ScVO3(0001) surface (#148), 9.3 Å thick layer / PBEsol+SOC / magnetic moment per atom: 0.4 μ_B/atom
U4ReOsAl6(10-10) surface (#164), 13.6 Å thick layer / SOGGA (remark: doubtful: the cells may differ in a second way, such as a distortion that only some of them made, so their differences needn't come from the stated change) / magnetic moment per atom: 0.2 μ_B/atom
Ir8Rh2Co (#12) / r2SCAN+rVV10 / magnetic moment per atom: 0.2 μ_B/atom
Ba2CoN2, (001)-oriented film, ~13 Å thick, indexed on the ordered crystal's axes, outermost N replaced by O / DFT (LDA) / magnetic moment per atom: 0.4 μ_B/atom
TiTaO4(010) surface (#14), 9.4 Å thick layer / DFT-r2SCAN / magnetic moment per atom: 0.2 μ_B/atom
Hf4Ru3Ir, (100)-oriented film, film thickness ~11 Å, {110}-oriented with respect to the parent cubic axes, Fe in place of the outermost Ru / DFT-r2SCAN / magnetic moment per atom: 0.2 μ_B/atom
MgRuCoGe(110) surface (#216), 6.3 Å thick layer / DFT-r2SCAN (remark: doubtful: the cells may be in different spin or electronic states, so their differences needn't come from the stated change) / magnetic moment per atom: 0.3 μ_B/atom
PdNiAu6(100) surface (#139), 6.0 Å thick layer / DFT-r2SCAN / magnetic moment per atom: 0.1 μ_B/atom
YFeF6 (#225) / N12 / magnetic moment per atom: 0.6 μ_B/atom
FePd3 (R-3m), (11-20) surface, 6.8 Å film / r2SCAN+rVV10 / magnetic moment per atom: 1.1 μ_B/atom
RuFeP2 (#26) / MS-B86bl / magnetic moment per atom: 0.0 μ_B/atom
LuY2FeCo8 (R3m) / DFT-PBEsol / magnetic moment per atom: 0.9 μ_B/atom
YMnGe, (001) film, about 14 Å thick (on the ordered crystal's own axes), with Ga for the outermost Y / DFT-r2SCAN / magnetic moment per atom: 1.2 μ_B/atom
Zr4FeCu3(110) surface (#123), 9.0 Å thick layer / DFT-r2SCAN / magnetic moment per atom: 0.2 μ_B/atom
Ba2CaRuO6(110) surface (#225), 5.9 Å thick layer / HISS (remark: not the ground state) / magnetic moment per atom: 0.2 μ_B/atom
Zr3Cr2N5 (C2/m) / HSE12s / magnetic moment per atom: 0.4 μ_B/atom
Ru5NiIr5Co (#44) / DFT-r2SCAN / magnetic moment per atom: 0.2 μ_B/atom
Ni3Cu(010) surface (#12), 4.9 Å thick layer / DFT-PBEsol / magnetic moment per atom: 0.4 μ_B/atom
FePb2 (#140) / DFT-r2SCAN / magnetic moment per atom: 0.9 μ_B/atom
In2MnZr2S6(010) surface (#12), 16.3 Å thick layer / r2SCAN+rVV10 (remark: not the ground state) / magnetic moment per atom: 0.5 μ_B/atom
LiCrBr4 (P2/m), sheet, 1 layer / DFT-HSE06 / magnetic moment per atom: 0.5 μ_B/atom
MnRu2As(110) surface (#225), 4.2 Å thick layer / DFT-r2SCAN (remark: doubtful) / magnetic moment per atom: 0.7 μ_B/atom
Fe5Co6Al (#12) / DFT-r2SCAN / magnetic moment per atom: 2.1 μ_B/atom
Mo2CoB2, (100)-oriented film, roughly 11 Å in thickness, outermost Co sites occupied by Fe / DFT-PBEsol / magnetic moment per atom: 0.1 μ_B/atom
MnBiO4 (I41/amd), (110) surface, 10.2 Å film / DFT-HSE06 / magnetic moment per atom: 0.3 μ_B/atom
FeRhCoGa (F-43m), (110) surface, 8.2 Å film / HISS (remark: doubtful: the cells may be in different spin or electronic states, so their differences needn't come from the stated change) / magnetic moment per atom: 1.4 μ_B/atom
TiRuFeGe(110) surface (#216), 4.2 Å thick layer / TASK (remark: doubtful) / magnetic moment per atom: 0.4 μ_B/atom
Ta3Nb4Mn(110) surface (#123), 4.5 Å thick layer / DFT-PBEsol / magnetic moment per atom: 0.1 μ_B/atom
ErTl (#221) / HISS / magnetic moment per atom: 1.6 μ_B/atom
CoPtCu4(10-10) surface (#164), 13.5 Å thick layer / r2SCAN+rVV10 / magnetic moment per atom: 0.3 μ_B/atom
Li2UN2 (#164) / PBEsol+SOC / magnetic moment per atom: 0.2 μ_B/atom
NiCo3Al2 (P4/mmm) / DFT-r2SCAN (remark: doubtful) / magnetic moment per atom: 0.5 μ_B/atom